Ag2BiMg (space group P4/mmm, #123) was studied in DFT (r2SCAN), where its states at the Fermi level equals 0.21 per eV per atom. CoPtIrO6 (space group P-31c) was studied in r²SCAN+U, where its states at the Fermi level equals 0.15 per eV per atom. La8AsSe3S4 (space group R-3m) was studied in r²SCAN+rVV10, where its states at the Fermi level equals 0.49 per eV per atom. Within DFT (r2SCAN), CaMg5Rh6 (space group Immm, #71) is found to have a states at the Fermi level of 0.48 per eV per atom. Within DFT (r2SCAN), Mn6CoRh (space group P4/mmm) is found to have a states at the Fermi level of 0.48 per eV per atom. Ga2Ti7 (space group P-3m1, #164) was studied in DFT (r2SCAN), where its states at the Fermi level equals 0.96 per eV per atom. Within DFT (r2SCAN), Cu4MnSc (space group F-43m, #216) is found to have a states at the Fermi level of 0.57 per eV per atom. LiSnTm (space group P63mc, #186) was studied in DFT (r2SCAN), where its states at the Fermi level equals 0.17 per eV per atom. Within DFT (r2SCAN), AsCu (space group P63/mmc, #194) is found to have a states at the Fermi level of 0.42 per eV per atom. Within DFT (r2SCAN), CeMg (space group P4/mmm) is found to have a states at the Fermi level of 1.01 per eV per atom. Within DFT (r2SCAN), InLaY14 (space group Amm2, #38) is found to have a states at the Fermi level of 0.89 per eV per atom. Within DFT (r2SCAN), MgRu2W (space group Fm-3m, #225) is found to have a states at the Fermi level of 0.10 per eV per atom. AuGaLa (space group Pnma, #62) was studied in DFT (r2SCAN), where its states at the Fermi level equals 0.84 per eV per atom. Within DFT (r2SCAN), MgRh2Ga3 (space group Cmmm) is found to have a states at the Fermi level of 0.29 per eV per atom. Within DFT (r2SCAN), AlNiTi2 (space group P4/mmm, #123) is found to have a states at the Fermi level of 0.61 per eV per atom. Within DFT (r2SCAN), Al4Ba3Cu4 (space group I-43m, #217) is found to have a states at the Fermi level of 1.07 per eV per atom.